Computed values

compound, system, theory, remark, ¹⁷O quadrupolar coupling constant C_Q [MHz]
InGaZnO4 in a low-density amorphous state at 5.24 g/cm³, "O atom (bonded to 3 In and 1 Zn; 3.10 Å from the defect) at an O vacancy holding one H (charge +1; as H on metal; the missing O was bonded to 1 In, 1 Ga and 1 Zn; nearest metals Ga at 1.5 Å, Zn at 2.4 Å, In at 3.3 Å, Zn at 3.4 Å and Zn at 3.4 Å)", LAK on r2SCAN geometries, such values missed their lab check; a learned potential made the glass, 4.65